DFT results

* a-TiO₂ (4.1 OH/nm²), tetrakis(dimethylamido)hafnium adsorbed on a full inhibitor layer of (dimethylamino)trimethylsilane (bound by SiMe3(NMe2) + H* → SiC3H9* + C2H7N; 3.4 per nm²), 1.46 nm² periodic slab, gas held at 10 Pa: transition-state theory on r2SCAN+rVV10 (remark: not checked against measurements; one patch of a glass that a learned potential made; with estimated vibrations) log10 of the equilibrium fractional coverage by the intact molecule, ignoring reactions (250 °C) -10.0
* gas-phase reaction Hf(OH)(OMe)3 → Hf(OMe)3 + OH: a collision-limit estimate on r2SCAN-D4//PBE0-D3(BJ) (remark: not checked against measurements) log10 of an upper bound on the high-pressure rate constant in s⁻¹ (200 °C) -39.0, log10 of an upper bound on the high-pressure rate constant in s⁻¹ (300 °C) -29.0, log10 of an upper bound on the high-pressure rate constant in s⁻¹ (400 °C) -21.9